Simulation summary

[ωB97X-D3(BJ)] gaseous RuCl(CO)⁺, triplet, cation of: carbonylchlororuthenium: Ru–Cl interatomic distance = 2.144 Å, Ru–C interatomic distance = 1.878 Å, C–Ru–Cl angle = 93 °
[ωB97X-D3(BJ)] gas-phase protolysis Ru(EtCp)2 + HCl → Ru(EtCp)Cl + EtCpH, EtCpH: 1-ethylcyclopentadiene: r(Ru–Cl) for the bond formed in the first product = 2.26 Å, Mayer bond order of the first product's new ruthenium–chlorine bond = 0.87, Hirshfeld atomic charge of ruthenium in product 1 = 0.32 e, H-C bond length in the second product (bond formed by the reaction) = 1.11 Å, Mayer bond index for the H-C bond formed in the second product = 0.92
[ωB97X-D3(BJ)] transition state for the gas-phase abstraction reaction RuCl2(CO)3 + H → RuCl(CO)3 + HCl, doublet pathway: breaking ruthenium–chlorine bond distance = 2.48 Å, MBO of the breaking Ru–Cl bond = 0.74, distance between the H and Cl atoms of the bond being made = 1.80 Å, MBO(H···Cl) for the bond being formed = 0.27
[ωB97X-D3(BJ)] RuCl3···SiCl4 product complex formed by gas-phase abstraction from RuCl4 by SiCl3, in the doublet electronic state: d(Ru–Cl) for the bond broken by the reaction = 2.52 Å, Mayer bond order of the Ru–Cl bond broken in the reaction = 0.37, Si-Cl bond distance (bond that forms during the reaction) = 2.06 Å, Mayer bond order of the Si–Cl bond formed in the reaction = 1.05
[ωB97X-D3(BJ)] gaseous RuCl(OH)⁺, quartet, cation of: chloro(hydroxo)ruthenium: Ru–Cl interatomic distance = 2.125 Å, Ru–O interatomic distance = 1.783 Å, Cl–Ru–O angle = 119 °
[r2SCAN] Cu in Fm-3m, Ru-Cl pair (Ru on Cu's site and Cl on Cu's site), 108-site supercell: d(Ru–Cl) in the lowest-energy structure found = 4.49 Å
[ωB97X-D3(BJ)] gas-phase protolysis RuCp2 + HCl → RuCpCl + CpH: r(Ru–Cl) for the bond formed in the first product = 2.25 Å, Mayer bond order of the first product's new ruthenium–chlorine bond = 0.89, Hirshfeld atomic charge of ruthenium in product 1 = 0.32 e, H-C bond length in the second product (bond formed by the reaction) = 1.11 Å, Mayer bond index for the H-C bond formed in the second product = 0.92
[ωB97X-D3(BJ)] transition structure for formation of RuHCl(CO)3 and AlH2Cl via gas-phase ligand exchange of RuCl2(CO)3 with AlH3, singlet PES, step 2/2: d(Ru–Cl) for the bond broken by the reaction = 2.46 Å, Mayer bond order of the Ru–Cl bond broken in the reaction = 0.52, d(Al–H) for the bond broken by the reaction = 1.93 Å, Mayer bond order of the Al–H bond broken in the reaction = 0.25, Ru-H bond distance (bond that forms during the reaction) = 1.64 Å, Mayer bond order of the Ru–H bond formed in the reaction = 0.65
[ωB97X-D3(BJ)] gaseous RuCl(CO)3⁻, singlet, anion of: tricarbonylchlororuthenium: Ru–Cl interatomic distance = 2.401 Å, center-to-ligand d_min(Ru–C) = 1.824 Å, maximum Ru–C distance (central atom to ligand) = 1.898 Å, minimum bond angle θ(C–Ru–C) = 89 °, maximum C-Ru-C angle = 142 °, minimum bond angle θ(C–Ru–Cl) = 94 °
[ωB97X-D3(BJ)] gas-phase ligand exchange RuCp2 + AlCl3 → RuCpCl + AlCpCl2: r(Ru–Cl) for the bond formed in the first product = 2.25 Å, Mayer bond order of the first product's new ruthenium–chlorine bond = 0.89, Hirshfeld atomic charge of ruthenium in product 1 = 0.32 e, Al-C bond length in the second product (bond formed by the reaction) = 2.19 Å, Mayer bond index for the Al-C bond formed in the second product = 2.18, Hirshfeld charge of the aluminum atom in the second product = 0.46 e
[ωB97X-D3(BJ)] gaseous RuCl2(CO)2, name: dicarbonyldichlororuthenium: center-to-ligand Ru-Cl separation = 2.278 Å, center-to-ligand Ru-C separation = 1.812 Å, θ(C–Ru–C) = 88 °, C–Ru–Cl angle = 100 °, θ(Cl–Ru–Cl) = 153 °
[ωB97X-D3(BJ)] gaseous RuClBr⁻, quartet, anion of: bromochlororuthenium: Ru–Cl interatomic distance = 2.313 Å, Ru–Br interatomic distance = 2.442 Å, Br–Ru–Cl angle = 179 °
[ωB97X-D3(BJ)] gas-phase ligand exchange Ru(EtCp)2 + AlCl3 → Ru(EtCp)Cl + Al(EtCp)Cl2: r(Ru–Cl) for the bond formed in the first product = 2.26 Å, Mayer bond order of the first product's new ruthenium–chlorine bond = 0.87, Hirshfeld atomic charge of ruthenium in product 1 = 0.32 e, Al-C bond length in the second product (bond formed by the reaction) = 2.18 Å, Mayer bond index for the Al-C bond formed in the second product = 2.16, Hirshfeld charge of the aluminum atom in the second product = 0.45 e
[ωB97X-D3(BJ)] gaseous RuCl(CO)3⁺, singlet, cation of: tricarbonylchlororuthenium: Ru–Cl interatomic distance = 2.196 Å, center-to-ligand d_min(Ru–C) = 1.869 Å, maximum Ru–C distance (central atom to ligand) = 1.972 Å, θ(C–Ru–C) = 90 °, minimum bond angle θ(C–Ru–Cl) = 103 °, ∠(C–Ru–Cl)_max = 161 °
[ωB97X-D3(BJ)] gas-phase abstraction pathway from RuCl4 + SiCl3 to RuCl3 + SiCl4 (remark: a ground state's spin is unsure): distance between the Ru and Cl atoms of the reacting bond in the first reactant = 2.16 Å, MBO(Ru–Cl) for the reacting bond in the first reactant = 1.10, Hirshfeld partial charge on the Ru atom of the first reactant = 0.51 e
[ωB97X-D3(BJ)] gaseous RuCl4⁻, quartet, anion of: ruthenium tetrachloride: center-to-ligand Ru-Cl separation = 2.279 Å, minimum bond angle θ(Cl–Ru–Cl) = 90 °, maximum Cl-Ru-Cl angle = 179 °
[ωB97X-D3(BJ)] RuCl3 + HCl abstraction channel of the gas-phase H + RuCl4 reaction (remark: a ground state's spin is unsure): distance between the Ru and Cl atoms of the reacting bond in the first reactant = 2.16 Å, MBO(Ru–Cl) for the reacting bond in the first reactant = 1.10, Hirshfeld partial charge on the Ru atom of the first reactant = 0.51 e
[ωB97X-D3(BJ)] transition state for the gas-phase abstraction reaction RuCl4 + H → RuCl3 + HCl, doublet pathway: breaking ruthenium–chlorine bond distance = 2.32 Å, MBO of the breaking Ru–Cl bond = 0.89, distance between the H and Cl atoms of the bond being made = 1.94 Å, MBO(H···Cl) for the bond being formed = 0.15
[ωB97X-D3(BJ)] gaseous RuCl3⁻, quintet, anion of: ruthenium trichloride: center-to-ligand Ru-Cl separation = 2.343 Å, θ(Cl–Ru–Cl) = 120 °
[ωB97X-D3(BJ)] gaseous RuCl(CO)4⁺, singlet, cation of: tetracarbonylchlororuthenium: Ru–Cl interatomic distance = 2.265 Å, center-to-ligand d_min(Ru–C) = 1.866 Å, maximum Ru–C distance (central atom to ligand) = 2.014 Å, minimum bond angle θ(C–Ru–C) = 89 °, maximum C-Ru-C angle = 172 °, minimum bond angle θ(C–Ru–Cl) = 86 °